Calculations on P on Si's site next to a vacancy of C in 4H-SiC [P63mc] (4H polytype, charge 0, spin 1/2, on the quasi-cubic site of C and the quasi-cubic site of Si, about Cs symmetry, nucleus: C with 4 Si at 1.87 to 1.89 Å, 1.89 Å from the atom with the most spin) with PBEsol on HSE06 geometries yield an isotropic ¹³C hyperfine coupling a of 16.8 MHz, an axial ¹³C hyperfine coupling b (A∥ = a + 2b) of 3.61 MHz and a net spin on the atom (in its Voronoi cell) of 0.041 electrons.